With r²SCAN, we obtain for the (2 0 1) surface plane of PdBaSi (P2_13, no. 198) a surface energy of 0.96 J/m².

Calculations on the (011) surface of RhBi4 (Fddd) with r2SCAN+rVV10 yield a surface energy of 0.47 J/m².

Calculations on RuBi25O40 (R3, no. 146) (bands: r2scan, kelvin: 600) with r2SCAN+DMFT on the frontier bands at 600 K yield an instantaneous local moment along one axis by DMFT on the frontier bands of 3 μB.

With r²SCAN, we obtain for Ru6Ta6AsTe23 (Cm, no. 8) a bulk modulus of 29 GPa.